First-principles data

Fe2Ga [Pnma] | r²SCAN | net spin moment 1.67 μB per atom
Ba2LaSbO6 [R-3] | r²SCAN | net spin moment 0.00 μB per atom